DFT results

[r2SCAN+rVV10] lone W ad-atom on Au(111): ΔE_hcp-fcc = 0.036 eV
[r2SCAN+rVV10] a single Cu adatom on two layers of pseudomorphic Ru on Ir(111) (remark: the added element's arrangement is assumed): ΔE_hcp-fcc = -0.042 eV
[DFT (PBEsol)] individual Ru adatom on a one-atom-thick Co overlayer lattice-matched to its Ru(0001) substrate (remark: functionals disagree on its spin; the added element's arrangement is assumed): ΔE_hcp-fcc = -0.481 eV